Computed values

Y4Sb3Te3 (P4mm) / r2SCAN+rVV10 / net spin moment 0.00 Bohr magnetons per atom
Chevrel-phase MgMo3Se4 (P-1) / r²SCAN / shear modulus μ 35 GPa / tensile modulus 88 GPa
(SF<sub>3</sub>)(BF<sub>4</sub>) (trifluorosulfonium tetrafluoroborate) (R3m, No. 160), (11-20)-oriented surface / r2SCAN+rVV10 / surface energy σ 0.15 J/m^2
PbSnTe<sub>2</sub> (R-3m, No. 166) / r2SCAN, of the electrons alone, at long wavelengths / birefringence 0.011 / optical index n 5.777
In<sub>2</sub>Al<sub>3</sub>As<sub>5</sub> (Imm2, No. 44), gap: own, wavelength: 1550, thickness: 500 / r2SCAN with independent particles and r2SCANh's gap, at long wavelengths / static refractive index in the independent-particle approximation 2.97 / independent-particle birefringence Δn in the long-wavelength limit 0.021
ZnInN<sub>2</sub> (I-42d, No. 122) / r2SCAN+rVV10 / V/N 13.5 A^3/atom
ZnAl<sub>2</sub>SiN<sub>4</sub> (Pmc2<sub>1</sub>, No. 26) / r²SCAN / V/N 10.3 A^3/atom
LiNi<sub>2</sub>Al(110) surface (Fm-3m, No. 225) / r²SCAN / electron work function 4.19 eV